Simulation summary

## Ge$_2$SnTe$_3$ in Immm
r²SCAN+rVV10 results
volumetric mass density: 6.38 g/cm^3

## CaMgS2 in Cmcm
r²SCAN results
remark: elastically unstable
volumetric mass density: 2.39 g/cm^3

## Fe$_2$Mn in Cmcm
r²SCAN results
volumetric mass density: 7.05 g/cm^3

## Bi3O2Se3 in I4/mmm
r²SCAN+rVV10 results
volumetric mass density: 8.24 g/cm^3